According to r²SCAN ΔSCF on r²SCAN+rVV10 geometries, a surface N atom (bonded to H and Si, and to Zr of the adsorbate; accepting an H bond from N, donating an H bond to N; 0.1 Å above the adsorbate-free surface's top heavy atom) beside the adsorbed product of the step N-H* + ZrCp(NMe2)3 → N-Zr(C5H5)(NMe2)2* + HNMe2 on β-Si3N4(0001) (6.0 NH2/nm², 6.0 NH/nm²) (0.67 nm⁻² coverage) (remark: its lab check passed, but had no case like this; the product may have lower forms) has a core-level N 1s binding energy (from the vacuum level of the adsorbate-free surface, calibrated to one measured line) of 400.24 eV, a core-level N 1s binding-energy shift (relative to the substrate's own line) of -0.18 eV, an initial-state part of the N 1s shift (relative to the substrate's own line) of -0.07 eV and a final-state (screening) part of the N 1s shift (relative to the substrate's own line) of -0.11 eV.
According to PBEsol ΔSCF on r²SCAN+rVV10 geometries, an N atom (in C7H12NZr; bonded to 2 C and Zr) of the adsorbed product of the step O-Zr(C5H5)(NMe2)2* → O-ZrH(C5H5)(NMe2)* + MeN=CH2 (earlier: ZrCp(NMe2)3 binds at O-H and loses NMe2 as HNMe2) on (101)-oriented α-cristobalite SiO2 with a single-silanol surface concentration of 4.9 × 10¹⁴ cm⁻² (0.61 nm⁻² coverage) (remark: its lab check passed, but had no case like this; the product may have lower forms) has a core-level N 1s binding energy (from the vacuum level of the adsorbate-free surface, calibrated to one measured line) of 403.81 eV.